Simulation summary

formula  symmetry  case  method  result
rock-salt zirconium nitride  -  neutral zirconium vacancy, 32-atom cell  AM05  N(E) within ~0.4 eV of EF 0.326 states/eV per atom
TaWN2  P-6m2  O substituting for N, 12.5% O  LAK  N(E) within ~0.4 eV of EF 0.341 states/eV per atom
TaNbCo4  F-43m  neutral Co-on-Ta antisite, 24-atom cell  DFT-PBE  N(E) within ~0.4 eV of EF 1.423 states/eV per atom; degree of spin polarisation around EF -16.24 %; largest atomic spin magnetic moment 1.144 μ_B
CuSn3O4  P4mm  tin-site silver (site 3 of 3), 1 in 12  DFT (LDA)  N(E) within ~0.4 eV of EF 0.252 states/eV per atom